BeCu$_2$Br$_4$ [I$\bar{4}$2m, tetragonal] by r2SCANh → theoretical energy gap 3.25 eV
AgLaTiO$_4$ [P4/nmm, tetragonal] by CAM-B3LYP → theoretical energy gap 5.60 eV
Cs$_2$AgRhCl$_6$ [Fm$\bar{3}$m, cubic] by DFT (PBEsol) → volume 25.1 Å^3/atom
InGa$_3$As$_4$ [Pmm2, orthorhombic], (010) in-plane biaxial strain of +1% by r2SCAN meta-GGA → volume 24.4 Å^3/atom
Ga$_4$AlBN$_6$ [R3, rhombohedral], uniaxial strain ε = -2% along [0001] by r2SCAN meta-GGA → average strain perpendicular to the loading direction 0.412 %
Ni$_8$Sn [I4/mmm, tetragonal], (001) in-plane biaxial strain of -3% by SevenNet-l3i5 (machine-learned potential) → lowest q = 0 optical phonon frequency ν$_{opt}$ (minus sign if imaginary) 104.7 cm^-1
Y$_3$Au$_2$Zn [P4/mmm, tetragonal] by rev-vdW-DF2 (remark: doubtful: it includes the strain energy of another functional's geometry) → enthalpy of formation -0.75 eV per atom
GeSiO$_4$ [I4$_1$md, tetragonal], uniaxial strain ε = -2% along [110] by r2SCAN meta-GGA → average strain perpendicular to the loading direction 0.602 %
CaMgGe [F$\bar{4}$3m, cubic] by DFT-LDA → theoretical energy gap 0.71 eV
Hf$_3$TiPb$_2$ [Fmm2, orthorhombic] by HSE06 hybrid DFT → DOS near E$_F$ (about ±0.2 eV) 0.378 states/eV per atom
Hf$_3$S$_4$Te$_2$ [P3m1, trigonal] by HSE06+D3(BJ) (remark: without LO-TO splitting) → highest-frequency Γ mode without LO–TO splitting 330 cm^-1
Rh$_2$ZnIn [P4/mmm, tetragonal], lattice parameters set to Rh$_2$ZnAl values by DFT (PBEsol) → DOS near E$_F$ (about ±0.2 eV) 0.279 states/eV per atom, average electron speed at the Fermi level 6.788 10⁵ m/s
ZnAl2SnO6 [P-3m1], +2.4% biaxial strain in the (0001) plane, other dimensions held by PBE0 → theoretical energy gap 1.12 eV
CdTiO3 [Cmc21] by r2SCAN meta-GGA → mass density 6.003 g/cm^3, average nearest-neighbor distance 2.003 Å, unit-cell parameter a 3.053 Å, cell length b 14.28 Å, unit-cell parameter c 5.286 Å, avg. NN distance at the Cd site (4 neighbors) 2.243 Å; vs lab value: CdTiO3 (orthorhombic, Pnma): density = 6.5 g/cm³ (298 K)
TaWSe$_3$S [Pm, monoclinic], (001) in-plane biaxial strain of -0.75% by HSE06+D3(BJ) → mean in-plane stress σ$_∥$ (positive = tensile) -2.143 GPa
ScPtCuZn [F$\bar{4}$3m, cubic] by r2SCAN meta-GGA → enthalpy of formation -0.67 eV per atom